Within r2SCAN, interstitial H in amorphous InGaZnO4 (cooling rate of 270 × 10¹² K/s) (-1 charge state, OH with O bonded to Ga×2 (1.96/1.99 Å), d(H···O) = 1.72 Å to the next O) (remark: a learned potential made the glass; this method's wavenumbers just missed their lab check) is found to have a harmonic O-H stretching frequency of 3364 cm⁻¹, a length of the O–H bond of 0.982 Å and a net Bader charge of H of 0.62 e.
interstitial H in amorphous In-Ga-Zn-O with an In:Ga:Zn atomic ratio of 10:1:1 (in charge state +1, bonded as H–O(In)3 with O–In distances 2.12, 2.27, 2.31 Å, next O 1.63 Å from H) was studied in r2SCAN (remark: a learned potential made the glass; this method's wavenumbers just missed their lab check), where its harmonic O-H stretching frequency equals 2976 cm⁻¹, its length of the O–H bond equals 1.002 Å and its net Bader charge of H equals 0.63 e.